Calculated properties

HSE06 gives substitutional Mo on the Si site in 4H-SiC (P63mc) (4H polytype, charge +1, spin 1/2, on the quasi-cubic site of Si, about Cs symmetry, nucleus: Si with 4 C at 1.87 to 1.90 Å, 3.08 Å from the atom with the most spin, mean of 2 alike) (remark: the isotropic part lacks core polarization) a principal ²⁹Si hyperfine value (smallest in size) of -38.7 MHz, a principal ²⁹Si hyperfine value (middle in size) of -39.3 MHz and a principal ²⁹Si hyperfine value (largest in size) of -47.1 MHz.